DFT results

r2SCAN+U+rVV10 predicts that PtCu3O4 (Pmna, orthorhombic) has a shear modulus of 37.4 GPa and a Young's modulus (Y) of 105 GPa.